{"compound": "lead zirconate", "space_group": "R3c", "method": "r²SCAN", "formation energy from the elements [eV per atom]": -2.71}
{"compound": "BaGeO6S", "space_group": "P21", "method": "r2SCAN+rVV10", "formation energy from the elements [eV per atom]": -2.23}
{"compound": "VFe2O5", "space_group": "P4122", "method": "r2SCAN+U", "theoretical density [g cm⁻³]": 4.08, "E_hull (compound itself excluded from the hull) [meV/atom]": 57}
{"compound": "TaRu3TiSr5BaO18", "space_group": "R3", "method": "r²SCAN", "theoretical band-gap energy [eV]": 0.43}
{"compound": "IrGd2O5", "space_group": "Immm", "method": "r²SCAN", "remark": "the magnetic order is undecided", "net spin moment [Bohr magnetons per atom]": 0.00}
{"compound": "ordered Ga0.5Al0.5N", "space_group": "P3m1", "method": "r²SCAN", "theoretical density [g cm⁻³]": 4.75, "E_hull (compound itself excluded from the hull) [meV/atom]": 8, "cohesive energy per atom [eV per atom]": 5.14}
{"compound": "MoCo3TeO8", "space_group": "P21212", "method": "r2SCAN+U+rVV10", "net spin moment [Bohr magnetons per atom]": 0.00}
{"compound": "GaSnSb", "space_group": "P63mc", "system": "(20-21) surface", "method": "r2SCAN+rVV10", "surface energy per unit area [J m⁻²]": 0.64}
{"compound": "NiZn3Te5", "space_group": "P3", "method": "r2SCAN+rVV10", "remark": "the magnetic order is undecided", "net spin moment [Bohr magnetons per atom]": 0.03}
{"compound": "CuAuO4Se", "space_group": "P-1", "method": "r2SCAN+rVV10", "net spin moment [Bohr magnetons per atom]": 0.00}
{"compound": "MoMnRuIr5", "space_group": "Amm2", "method": "r²SCAN", "incompressibility [GPa]": 318}
{"compound": "BiSc2O5", "space_group": "Amm2", "system": "no spin", "method": "r2SCAN+rVV10", "formation energy from the elements [eV per atom]": -2.79}
{"compound": "Mn6Ta3Ti3Ge5Si", "space_group": "Amm2", "method": "r²SCAN", "Fermi-level spin polarization magnitude [%]": 3, "energetic preference for ferromagnetism over the lowest-lying alternative ordering [meV per magnetic atom]": 53}
{"compound": "In7MgNa2", "space_group": "P-4m2", "system": "(102) face", "method": "r²SCAN", "surface energy per unit area [J m⁻²]": 0.54}
{"compound": "InTiWN2", "space_group": "P4/nmm", "method": "r²SCAN", "formation energy from the elements [eV per atom]": -0.90}
{"compound": "CrFe5Ni3Li6O15", "space_group": "C2/c", "method": "r2SCAN+U", "theoretical band-gap energy [eV]": 2.24}